| Crystal | System | Theory | Remark | Result |
|---|---|---|---|---|
| bixbyite In2O3 exposing an adsorbate-free (111) plane | surface O atom (bonded to In, and to W of the adsorbate; 1.0 Å above the adsorbate-free surface's top heavy atom) beside reacted WF6 (split into F5W (on In and O) and F (on In)), adsorbate coverage of 0.56 per nm² | r2SCAN ΔSCF on r2SCAN+rVV10 geometries | its lab check passed, but had no case like this; other products may be lower; less sure, as electrons probably drifted into a level that the hole pulls down | EB(O 1s) (adsorbate-free surface E_vac = 0, calibrated to one experimental line) 537.05 eV; XPS chemical shift of O 1s from the substrate component 2.11 eV; final-state (screening) contribution to the O 1s binding energy shift from the substrate line 0.65 eV |
| otherwise H-covered Al0.5Ga0.5N(0001) | reaction NH3(g) + CH3* → NH2* + CH4(g) (exchange with a surface group; the molecule's H atom bonds to the surface group's C atom, and the rest of the molecule stays on the surface) at a surface Ga atom, H on three top atoms in four, a neighbouring Ga bears H, 1.02 nm² cell | r2SCAN+rVV10 | its k-points omit Γ, so the gap may be too wide; one random arrangement of the alloy | computed E_LUMO − E_HOMO of the thin slab before the step (surface states counted) 3.58 eV; computed electronic gap of the thin slab model with its surface states following the reaction and release of any volatile product 3.63 eV |
| amorphous oxide of Ga and Zn in the atomic ratio 2:1 | Zn atom (bonded to 4 O; 3.22 Å from the defect) at interstitial H (charge -1; as a hydroxyl; nearest metals Ga at 2.5 Å, Ga at 2.5 Å, Ga at 2.6 Å, Ga at 3.0 Å and Ga at 3.1 Å) | HSE06 on r2SCAN geometries | such values missed their lab check; a learned potential made the glass; metals trap two of the electrons; includes a lasting rearrangement of the glass | ⁶⁷Zn C_Q -28.4 MHz |
| AlN(10-10) (bare) | band of the symmetric C-H stretch of CH3 bonded to N (6 modes per cell) at the reacting site after the step Hf(NMe2)4 → Hf(NMe2)3* + NMe2*, simulation cell of 0.9 nm² | rev-vdW-DF2 | not checked against measurements; the product may have lower forms | IR intensity per cell with the field normal to the surface 91 km/mol |